Co9Cu5 [No. 156]; PET-OMat-S (machine-learned potential); B0: 169 GPa